Computed values

Ti2CoAl3 in R-3m, at 2 GPa
functional: r2SCAN meta-GGA
theoretical bandgap: 0.00 eV

rhombohedral ordered Ge0.75Si0.25 in R3m, +2% biaxial strain in (0001), no Poisson relaxation
functional: GLLB-SC
theoretical bandgap: 0.28 eV

Ruddlesden-Popper Ba2ZrO4 in I4/mmm, +2% uniaxial strain along [100]
functional: GLLB-SC
theoretical bandgap: 5.83 eV

brookite TiO2 in Pbca, uniaxially strained by -0.8% along [001]
functional: M05-2X
theoretical bandgap: 7.36 eV
measured: unstrained TiO2 (brookite, Pbca): band gap 3.1 eV

tetragonal ZrSe in P4/nmm
functional: r²SCAN+D3(BJ)-ATM
theoretical bandgap: 0.00 eV

In3GaP3As in Pmm2, on the lattice of In3GaP3Sb
functional: SCAN
theoretical bandgap: 0.40 eV

orthorhombic Ti3NbC2N2 in Cmmm
functional: AM05
theoretical bandgap: 0.00 eV

orthorhombic TaNi2 in Cmmm
functional: HSE12
theoretical bandgap: 0.00 eV